DFT results

Task: estimate the SevenNet-l3i5 (machine-learned potential) result for Co$_4$AuSn$_5$ (space group P4/mmm, No. 123).
Answer: lowest optical phonon at the zone centre (negative if imaginary) -38.11 cm⁻¹

Task: estimate the HSE06 result for Ta$_2$Ir$_5$RuC$_4$ (space group I4/mmm, No. 139).
Answer: calculated band gap 0.00 eV